Calculated properties

Au2CsBr3 in Cmcm, orthorhombic was studied in PBE+D3, where its calculated Eg equals 1.3 eV. IrCuAl4 in P4/mmm was studied in DFT (PBE), where its calculated Eg equals 0.0 eV. Ti2HfO6 in C2, monoclinic was studied in DFT (PBEsol) (remark: doubtful), where its unit-cell parameter b equals 5.726 Å and its unit cell dimension c equals 6.385 Å. InGeSbTe4 in I-4m2, tetragonal was studied in DFT (PBEsol), where its volume per atom equals 30 Å3/atom. CsRbF2 in P4/mmm was studied in DFT (PBE), where its elastic constant C33 equals 43.88 GPa and its elastic constant C44 equals 8.85 GPa. Within DFT (LDA), ZnEuSiSe4 in Ama2, orthorhombic (+0.5% biaxial strain in the (010) plane) is found to have a volume per atom of 24 Å3/atom. InScY2N4 in I-4m2, tetragonal (+1.5% biaxial strain in the (001) plane) was studied in DFT (PBE), where its volume per atom equals 14 Å3/atom. Within DFT (PBE), AlVNa2O4 in C2/m, monoclinic (spins alternating (110) planes) is found to have a total magnetic moment per atom of 0.0 μB per atom. Within GFN1-xTB (tight binding), GeSi4C5 in R3m, rhombohedral is found to have a lowest Γ-point phonon frequency excluding acoustic modes (imaginary reported as negative) of 118.7 cm⁻¹. Within DFT (PBEsol), Cd5MgS6 in P3m1, trigonal (on the lattice of MgCd5Se6) is found to have a ⟨dNN⟩ of 2.616 Å and an average nearest-neighbor distance at the 4-coordinate S site of 2.624 Å. Ni2Pt2Co2FeMn in P4/mmm, tetragonal (+1.2% biaxial strain in the (001) plane) was studied in PET-OMat-S (machine-learned potential), where its volume per atom equals 13 Å3/atom. Within DFT (r2SCAN), a nanosheet of niobium disulfide (+1% biaxial strain in its plane) is found to have a work function Φ of 6.3 eV.